vacant O site near the boundary between non-crystalline HfO2 and non-crystalline InGa3Zn2O8, site with 1 Ga, 1 Hf and 1 Zn neighbors in amorphous InGa3Zn2O8, 0.7 Å away from interface 1
functional: hybrid DFT (HSE06)
remark: one site in one model; a metastable level; the glass itself may hold the carrier; includes a wider rearrangement of the stack; not converged with the cell's size; this method missed its lab check; includes rebonding
vertical CTL (+1 → 0) referenced to the VBM of a-InGa3Zn2O8: 3.57 eV
lattice relaxation energy following the vertical +1 → 0 transition: 1.24 eV
vertical CTL (0 → +1) referenced to the VBM of a-InGa3Zn2O8: 0.81 eV
lattice relaxation energy following the vertical 0 → +1 transition: 1.53 eV
ΔQ between the relaxed geometries of charge states +1 and 0: 16.5 amu^½ Å

oxygen interstitial close to the amorphous Al2O3/amorphous InGa3Zn2O8 interface, depth of 1.6 Å in amorphous InGa3Zn2O8 from interface 2, 1 O neighbor(s) in charge state +2, 2 Ga and 1 Zn neighbor(s) in charge state -2
functional: hybrid DFT (HSE06)
remark: one site in one model; includes a wider rearrangement of the stack; not converged with the cell's size; this method missed its lab check; includes rebonding
vertical CTL (+2 → +1) referenced to the VBM of a-InGa3Zn2O8: 3.15 eV
lattice relaxation energy following the vertical +2 → +1 transition: 1.96 eV
ΔQ between the relaxed geometries of charge states +2 and +1: 13.7 amu^½ Å